AlSi2Bi in No. 6 was studied in r2SCAN+rVV10, where its mass density equals 5.39 g/cm3, its energy above the convex hull of competing phases equals 71 meV per atom, its cohesive energy of the solid equals 3.91 eV/atom and its density of states at the Fermi energy equals 0.23 per eV per atom.
Within r²SCAN, GaO in No. 61 is found to have a mass density of 4.97 g/cm3 and a cohesive energy of the solid of 4.61 eV/atom.
InNdSiO5 in No. 15 (treated as non-magnetic) was studied in r²SCAN, where its mass density equals 5.64 g/cm3.
Within r²SCAN, Sc4ZrN2 in I4/mmm is found to have a mass density of 4.26 g/cm3, an energy above the convex hull of competing phases of 59 meV per atom, a cohesive energy of the solid of 5.69 eV/atom and a density of states at the Fermi energy of 0.39 per eV per atom.
Ti3ScO6 in No. 11 was studied in r2SCAN+U, where its mass density equals 4.48 g/cm3 and its energy above the convex hull of competing phases equals -8 meV per atom.
AgSbTe in No. 2 was studied in r2SCAN+rVV10, where its mass density equals 6.58 g/cm3, its cohesive energy of the solid equals 2.84 eV/atom and its density of states at the Fermi energy equals 0.03 per eV per atom.
GaGe3N5 in No. 6 was studied in r²SCAN, where its mass density equals 5.47 g/cm3 and its energy above the convex hull of competing phases equals 39 meV per atom.
Within r²SCAN, SnTl2ZnSr2 in No. 156 is found to have a mass density of 7.32 g/cm3, a cohesive energy of the solid of 2.55 eV/atom and a density of states at the Fermi energy of 0.139 per eV per atom.
CaZnUO5 in C2/m was studied in r²SCAN, where its mass density equals 5.97 g/cm3, its energy above the convex hull of competing phases equals 109 meV per atom and its cohesive energy of the solid equals 5.81 eV/atom.
Fe2AcGe2 in No. 139 was studied in PBEsol, where its mass density equals 9.10 g/cm3, its energy above the convex hull of competing phases equals -6 meV per atom and its density of states at the Fermi energy equals 0.64 per eV per atom.
Within r2SCAN+rVV10, SnCd3P2S2 in No. 26 is found to have a mass density of 4.81 g/cm3, an energy above the convex hull of competing phases of 9 meV per atom and a cohesive energy of the solid of 3.05 eV/atom.
In2B in No. 11 was studied in r²SCAN, where its mass density equals 6.50 g/cm3, its cohesive energy of the solid equals 3.59 eV/atom and its density of states at the Fermi energy equals 0.31 per eV per atom.